Simulation summary

reaction Pt(MeCp)(CH3)3* → Pt(CH3)3* + (MeCp)* on Pt(111) by r2SCAN+rVV10//rev-vdW-DF2 (remark: the same calculation in rev-vdW-DF2 missed its lab check) -> transition-state energy relative to the adsorbed reactant 0.44 eV, Ea,app (from the gas-phase reactant) -1.43 eV
reaction W(cyclo[CCHCHCHCHCH])* → W* + cyclo[CCHCHCHCHCH]* on Si-terminated tetragonal WSi2(112) by RPBE//rev-vdW-DF2 (remark: only an estimate, as no saddle converged) -> transition-state energy relative to the adsorbed reactant 1.47 eV